Computed values

ScGeTe3 in P-31m by rVV10 → lowest ω_opt(Γ) (< 0 if imaginary) 52.40 cm-1